Computed values

SrMoS3 [Pm-3m] (pressurized to 1.5 GPa) was studied in LDA, where its volume equals 20.3 A^3/atom.

Within r2SCAN, Nb3Ru4Ti [I4/mmm] is found to have a volume of 15.4 A^3/atom.

Sn2BiSbTe5 [P1] (P1 order with 33% unlike pairs) was studied in r2SCAN, where its volume equals 34.8 A^3/atom.

Within HSE06, rock-salt lutetium monobismuthide is found to have a DOS near E_F (about ±0.4 eV) of 0.109 states/eV per atom.